Computed values

We ran PBEsol+DMFT on Cu3Au-type Ir3V and found that its largest long-lived d-shell local moment in the paramagnetic state is 0.168 μB, its largest unscreened (instantaneous) d-shell local moment is 1.816 μB and its ratio of the quasiparticle effective mass to the band mass is 1.093.
We ran PBEsol+DMFT on Pd5AgS (P4/mmm) and found that its largest long-lived d-shell local moment in the paramagnetic state is 0.018 μB, its largest unscreened (instantaneous) d-shell local moment is 0.730 μB and its ratio of the quasiparticle effective mass to the band mass is 1.071.
We ran PBEsol+DMFT on tetragonal IrNiSb (P4/nmm) and found that its largest long-lived d-shell local moment in the paramagnetic state is 0.004 μB, its largest unscreened (instantaneous) d-shell local moment is 0.936 μB and its ratio of the quasiparticle effective mass to the band mass is 1.131.
We ran PBEsol+DMFT on trigonal As2Cl2O6Ti (P-3) and found that its largest long-lived d-shell local moment in the paramagnetic state is 0.045 μB and its largest unscreened (instantaneous) d-shell local moment is 1.156 μB.
When Fe2Pt2Al (C2/m) is calculated with PBEsol+DMFT, the largest long-lived d-shell local moment in the paramagnetic state is 2.224 μB and the largest unscreened (instantaneous) d-shell local moment is 2.584 μB.
We ran PBEsol+DMFT on TiAgCu4 (F-43m) and found that its largest long-lived d-shell local moment in the paramagnetic state is 0.305 μB, its largest unscreened (instantaneous) d-shell local moment is 1.714 μB and its ratio of the quasiparticle effective mass to the band mass is 1.148.
When Ti2S (P63/mmc) (on the lattice of Hf2S) is calculated with PBEsol+DMFT, the largest long-lived d-shell local moment in the paramagnetic state is 0.203 μB, the largest unscreened (instantaneous) d-shell local moment is 1.652 μB and the ratio of the quasiparticle effective mass to the band mass is 1.294.
When cubic CdRh2Zn (Fm-3m) is calculated with PBEsol+DMFT, the largest long-lived d-shell local moment in the paramagnetic state is 0.103 μB, the largest unscreened (instantaneous) d-shell local moment is 1.083 μB and the ratio of the quasiparticle effective mass to the band mass is 1.228.
When L12 Ni3Sn (Pm-3m) is calculated with PBEsol+DMFT, the largest long-lived d-shell local moment in the paramagnetic state is 0.091 μB, the largest unscreened (instantaneous) d-shell local moment is 0.985 μB and the ratio of the quasiparticle effective mass to the band mass is 1.608.
We ran PBEsol+DMFT on orthorhombic nickel arsenic sulfide (Pmn21) and found that its largest long-lived d-shell local moment in the paramagnetic state is 0.141 μB, its largest unscreened (instantaneous) d-shell local moment is 1.056 μB and its ratio of the quasiparticle effective mass to the band mass is 1.269.
We ran PBEsol+DMFT on hexagonal CoGeN2 (P63/mmc) and found that its largest long-lived d-shell local moment in the paramagnetic state is 0.195 μB, its largest unscreened (instantaneous) d-shell local moment is 1.399 μB and its ratio of the quasiparticle effective mass to the band mass is 1.230.
We ran PBEsol+DMFT on MnP-type vanadium monosulfide (+1% biaxial (001) strain at constant perpendicular cell length) and found that its largest long-lived d-shell local moment in the paramagnetic state is 0.440 μB, its largest unscreened (instantaneous) d-shell local moment is 1.897 μB and its ratio of the quasiparticle effective mass to the band mass is 1.514.
When orthorhombic Ta3V2W (Cmmm) (in the unit cell of Ta3Nb2W) is calculated with PBEsol+DMFT, the largest long-lived d-shell local moment in the paramagnetic state is 0.706 μB, the largest unscreened (instantaneous) d-shell local moment is 2.011 μB and the ratio of the quasiparticle effective mass to the band mass is 1.402.
When VIrSi (F-43m) is calculated with PBEsol+DMFT, the largest long-lived d-shell local moment in the paramagnetic state is 0.000 μB and the largest unscreened (instantaneous) d-shell local moment is 1.792 μB.
When Zr6Mn2FeRh3 (Cmmm) is calculated with PBEsol+DMFT, the largest long-lived d-shell local moment in the paramagnetic state is 0.556 μB, the largest unscreened (instantaneous) d-shell local moment is 1.829 μB and the ratio of the quasiparticle effective mass to the band mass is 1.342.
When cubic manganese aluminum (Pm-3m) is calculated with PBEsol+DMFT, the largest long-lived d-shell local moment in the paramagnetic state is 2.516 μB and the largest unscreened (instantaneous) d-shell local moment is 2.933 μB.
We ran PBEsol+DMFT on CuAu-I-type MnPd (under biaxial strain of +0.5% in the (001) plane) and found that its largest long-lived d-shell local moment in the paramagnetic state is 3.975 μB and its largest unscreened (instantaneous) d-shell local moment is 4.056 μB.
When orthorhombic InNbSn (Cmcm) is calculated with PBEsol+DMFT, the largest long-lived d-shell local moment in the paramagnetic state is 0.132 μB, the largest unscreened (instantaneous) d-shell local moment is 1.772 μB and the ratio of the quasiparticle effective mass to the band mass is 1.133.
When monoclinic CN2NbTa2 (Pm) is calculated with PBEsol+DMFT, the largest long-lived d-shell local moment in the paramagnetic state is 0.058 μB, the largest unscreened (instantaneous) d-shell local moment is 1.606 μB and the ratio of the quasiparticle effective mass to the band mass is 1.020.
We ran PBEsol+DMFT on tetragonal MnPb2 (I4/mcm) ([110]–[001] shear strain: +4.5%) and found that its largest long-lived d-shell local moment in the paramagnetic state is 3.614 μB and its largest unscreened (instantaneous) d-shell local moment is 3.733 μB.
We ran PBEsol+DMFT on hexagonal CdTi3 (P63/mmc) and found that its largest long-lived d-shell local moment in the paramagnetic state is 0.372 μB, its largest unscreened (instantaneous) d-shell local moment is 1.748 μB and its ratio of the quasiparticle effective mass to the band mass is 1.378.
We ran PBEsol+DMFT on cubic PPdSc (F-43m) and found that its largest long-lived d-shell local moment in the paramagnetic state is 0.007 μB and its largest unscreened (instantaneous) d-shell local moment is 0.795 μB.
When orthorhombic N4Nb2TaZr (Pmm2) is calculated with PBEsol+DMFT, the largest long-lived d-shell local moment in the paramagnetic state is 0.097 μB, the largest unscreened (instantaneous) d-shell local moment is 1.580 μB and the ratio of the quasiparticle effective mass to the band mass is 1.055.
We ran PBEsol+DMFT on ScZrRuPt (I-4m2) and found that its largest long-lived d-shell local moment in the paramagnetic state is 0.109 μB, its largest unscreened (instantaneous) d-shell local moment is 1.468 μB and its ratio of the quasiparticle effective mass to the band mass is 1.060.
When Nb3AlC2 (P63/mmc) is calculated with PBEsol+DMFT, the largest long-lived d-shell local moment in the paramagnetic state is 0.055 μB, the largest unscreened (instantaneous) d-shell local moment is 1.695 μB and the ratio of the quasiparticle effective mass to the band mass is 1.067.
When tetragonal Al3PtRh2 (P4/mmm) is calculated with PBEsol+DMFT, the largest long-lived d-shell local moment in the paramagnetic state is 0.073 μB, the largest unscreened (instantaneous) d-shell local moment is 1.113 μB and the ratio of the quasiparticle effective mass to the band mass is 1.076.
When MoMn2Pt (P4/mmm) is calculated with PBEsol+DMFT, the largest long-lived d-shell local moment in the paramagnetic state is 1.189 μB, the largest unscreened (instantaneous) d-shell local moment is 2.339 μB and the ratio of the quasiparticle effective mass to the band mass is 2.483.
When Ni5InP (P4/mmm) is calculated with PBEsol+DMFT, the largest long-lived d-shell local moment in the paramagnetic state is 0.052 μB, the largest unscreened (instantaneous) d-shell local moment is 0.985 μB and the ratio of the quasiparticle effective mass to the band mass is 1.366.
We ran PBEsol+DMFT on WNbO4 (Imm2) and found that its largest long-lived d-shell local moment in the paramagnetic state is 0.087 μB, its largest unscreened (instantaneous) d-shell local moment is 1.462 μB and its ratio of the quasiparticle effective mass to the band mass is 1.028.
When monoclinic FePt4 (C2/m) is calculated with PBEsol+DMFT, the largest long-lived d-shell local moment in the paramagnetic state is 2.655 μB and the largest unscreened (instantaneous) d-shell local moment is 2.865 μB.
When tetragonal AlCuMo2 (I4/mmm) (in the unit cell of V2CuAl) is calculated with PBEsol+DMFT, the largest long-lived d-shell local moment in the paramagnetic state is 0.087 μB, the largest unscreened (instantaneous) d-shell local moment is 1.717 μB and the ratio of the quasiparticle effective mass to the band mass is 1.091.
When rhombohedral BNb2 (R-3m) (in the unit cell of Zr2B) is calculated with PBEsol+DMFT, the largest long-lived d-shell local moment in the paramagnetic state is 0.266 μB, the largest unscreened (instantaneous) d-shell local moment is 1.831 μB and the ratio of the quasiparticle effective mass to the band mass is 1.170.